DFT results

Crystal; Symmetry; Method; ΔE(VB1–VB2) [eV]
KTaWO6; Ima2; r²SCAN; 0.00
Na2AgPaSe4; P2/m, no. 10; r2SCAN+rVV10; 0.33
Si clathrate VIII; -; r²SCAN; 0.00
AlPO4; Ima2; r²SCAN; 0.00
Y2SeF4; R-3m, no. 166; r²SCAN; 0.00
BaInIO6; P312; r²SCAN; 0.00
NaGaSn2Br6; R3, no. 146; r2SCAN+rVV10; 0.34
K4OI2; I4/mmm, no. 139; r2SCAN+rVV10; 0.00
Zn2Ga2O5; R3m, no. 160; r²SCAN; 0.00
Zr2N2Se; Immm, no. 71; r²SCAN; 0.01
AuAlTe2; P1, no. 1; r2SCAN+rVV10; 0.52
Li2SrSbH; Cmcm; r²SCAN; 0.15
Sn(SH)I; C2/m, no. 12; r2SCAN+rVV10; 0.15
KCaCuH4; P21/m; r²SCAN; 0.03
CsAsH2; Pmmn, no. 59; r2SCAN+rVV10; 0.17
Li2ZrF6; P21/c; r²SCAN; 0.00
Rb2PdMoS4; Fddd, no. 70; r2SCAN+rVV10; 0.24
CsKCdH4; Cmcm; r²SCAN; 0.49
K2PmErTe4; P2/m, no. 10; r2SCAN+rVV10; 0.00
Rb6Zn2O5; C2/m; r²SCAN; 0.00
C18H17BrOTi; P-1, no. 2; r2SCAN+rVV10; 0.00
Cd2PbSb2; P-3m1, no. 164; r2SCAN+rVV10; 0.06
RaCa2Y6O12; P-6, no. 174; r²SCAN; 0.00
RuOsP4; P2/m, no. 10; r²SCAN; 0.11